Calculated properties

Formula  Space group  System  Functional  Result
BaCe2O4  Pnma  -  r2SCAN  elongation of the equilibrium morphology 1.14; equilibrium crystal shape (ECS) flatness 1.06; surface area fraction of the dominant form on the equilibrium crystal shape 27 %; Wulff-averaged surface energy 0.79 J m⁻²; formation energy ΔEf for a 5 nm crystallite -3.322 eV per atom; sphericity Ψ of the equilibrium particle shape 0.92
TlSnBr2F  Imm2, No. 44  (100) surface  r2SCAN+rVV10  ionization energy (IE) calculated with a semilocal XC functional 6.08 eV; semilocal EA 2.89 eV
Ni2TiO4  Fd-3m  (110) surface  r2SCAN  E_surf 1.53 J m⁻²
In6MoO12  R-3, No. 148  -  HSE06  average volume per atom 12.2 A^3/atom
BeGeAsP  Cc, No. 9  (31-1) surface  r2SCAN  E_surf 1.08 J m⁻²
CsLa2CuSe4  Cmcm  (130) surface  r2SCAN+rVV10  semilocal EA 3.00 eV; ionization energy (IE) calculated with a semilocal XC functional 4.18 eV
BaCa3Pb2O8  Pm  (001) surface  r2SCAN  E_surf 1.01 J m⁻²
Y6InSi2  Immm  (101) surface  r2SCAN  work function 3.74 eV